Computed values

With rev-vdW-DF2, we obtain for a bilayer of α-In2Se3-type Al2Se3 (fourfold side up) on α-In2Se3-type Al2Se3 (fourfold side down) in AbBcA AbCcA stacking (site order: bottom to top, uppercase = anion) (remark: not checked against measurements; sensitive to the choice of valence shells) a relative energy with respect to AbBcA BcAaB stacking of 79.02 meV per unit cell and a vdW gap d_vdW (atomic plane to atomic plane) of 3.859 angstrom.